First-principles data

SrPd4In (space group F-43m), neutral Pd-on-In antisite, 24-atom cell, from the pure elements
functional: BEEF-vdW
formation energy: 1.09 eV

Ga4Pd6Y (space group P-6m2, hexagonal), neutral Y on the Pd site (4-fold site), vs. pure elements, 33 atoms/cell
functional: vdW-DF3-opt1
remark: doubtful: it includes the strain energy of another functional's geometry
formation energy: 1.31 eV

BCPdY (space group P4/nmm, tetragonal), neutral B on the C site, vs. pure elements, 32 atoms/cell
functional: PET-MAD-S 1.6 (machine-learned potential)
formation energy: 1.28 eV

MgTe2Zn (space group Pnma, orthorhombic), neutral Te vacancy (next to 1 Mg and 3 Zn), vs. pure elements, 32 atoms/cell
functional: DFT (r2SCAN)
formation energy: 3.02 eV

CaRh3O4 (space group Pm-3n), neutral O vacancy, 32-atom cell, from the pure elements
functional: DFT (r2SCAN)
formation energy: 3.65 eV

Ca2RhIn8 (space group P4/mmm), neutral In vacancy (site 1 of 3), 33-atom cell, from the pure elements
functional: SOGGA
remark: doubtful: it includes the strain energy of another functional's geometry
formation energy: 1.08 eV

CuS3SrY (space group Cmcm, orthorhombic), neutral Cu vacancy, vs. pure elements, 36 atoms/cell
functional: hybrid DFT (HSE06)
remark: doubtful: it includes the strain energy of another functional's geometry
formation energy: 1.95 eV

As2In3P (space group P6_3mc, hexagonal), neutral As vacancy (site 1 of 2), vs. pure elements, 36 atoms/cell
functional: hybrid DFT (HSE06)
remark: doubtful: it includes the strain energy of another functional's geometry
formation energy: 3.08 eV

Co8NbTaW2 (space group P3m1, trigonal), neutral Co vacancy (site 2 of 4), vs. pure elements, 36 atoms/cell
functional: r2SCAN+rVV10
remark: doubtful: it includes the strain energy of another functional's geometry
formation energy: -1.37 eV

Al4As8GaIn3 (space group Cm, monoclinic), neutral In vacancy (site 3 of 3), vs. pure elements, 32 atoms/cell
functional: DFT-PBEsol
remark: doubtful
formation energy: 3.15 eV

Nb14PtV (space group P4/mmm, tetragonal), neutral Nb vacancy (site 3 of 5), vs. pure elements, 32 atoms/cell
functional: r2SCAN+D3(BJ)
formation energy: 2.21 eV

NiSnTe4 (space group P2/m, monoclinic), neutral Te vacancy (next to 2 Ni), vs. pure elements, 24 atoms/cell
functional: DFT (LDA)
remark: doubtful: it includes the strain energy of another functional's geometry
formation energy: 1.08 eV